Computed values

Crystal  Case  Method  Remark  Result
interstitial H near the interface of HfO2 on GaAs(110)  6.2 Å into the GaAs from interface 2, the lower (110) face of GaAs against HfO2, bonded to 1 As + 1 Ga at charge +1, bonded to 1 Ga at charge -1  HISS  one site in one model; its depth differs with its charge; the same calculation in HSE06 missed its lab check  defect transition level (+1/-1) above E_V of GaAs 1.03 eV
As vacancy complexed with 2 H near the Al2O3/Ga-terminated GaAs(001) heterointerface  1.7 Å into the GaAs from interface 1, the upper cation-terminated (001) face of GaAs against Al2O3  HISS  one site in one model; includes a wider rearrangement of the stack; the same calculation in HSE06 missed its lab check  defect transition level (+1/0) above E_V of GaAs 0.52 eV; defect transition level (0/-1) above E_V of GaAs 0.60 eV
phosphorus vacancy in the vicinity of the interface between a pseudomorphic In0.5Ga0.5P layer and GaAs(001)  0.7 Å into the In0.5Ga0.5P from interface 1, at a site bonded to 3 Ga + 1 In  r2SCAN  one site in one model; not converged with the cell's size; the same calculation in HSE06 missed its lab check  defect transition level (0/-1) above E_V of GaAs 0.47 eV
single arsenic vacancy near the interface of fully strained Al0.25Ga0.75As on (001)-oriented GaAs  5.0 Å into the Al0.25Ga0.75As from interface 1, at a site bonded to 1 Al + 3 Ga  HSE06  one site in one model; the defect moves or rebonds away from this site; includes a wider rearrangement of the stack; not converged with the cell's size; this method missed its lab check  defect transition level (-1/-3) above E_V of GaAs 1.07 eV; trap level (-1/-3) below E_C of GaAs 0.17 eV; defect transition level (-1/-3) above E_V of Al0.25Ga0.75As 1.21 eV; trap level (-1/-3) below E_C of Al0.25Ga0.75As 0.36 eV